Simulation summary

V6SnSb (Pm-3) by r²SCAN -> formation energy per atom -0.20 eV/atom
Al3In2As2Sb3 (Cm) by PET-OMat-S (machine-learned potential) -> formation energy per atom -0.21 eV/atom
TiMoInC (P63mc) by PBEsol -> formation energy per atom -0.49 eV/atom
Mg6Rh8ZnCd (Cmmm) by optPBE-vdW (remark: doubtful: it includes the strain energy of another functional's geometry) -> formation energy per atom -0.42 eV/atom